First-principles data

Ir on Mo's site in free-standing monolayer 2H-MoTe2 | r2SCAN+rVV10 + SOC (remark: such values missed their lab check) | (0/1−) acceptor level above the valence band 0.96 eV | (0/1−) acceptor level below the conduction band 0.08 eV | position of the 0/-1 defect transition level relative to E_vac -3.99 eV
Cl at the (530)[001] Σ17 symmetric tilt GB in bcc Mo, one solute atom per 0.87 nm² | GGA-PBEsol (remark: only its sign in r2SCAN was checked against measurements) | ΔW_sep per solute atom (Rice-Wang), solute at the most stable site of either fracture surface, negative for embrittlement -4.13 eV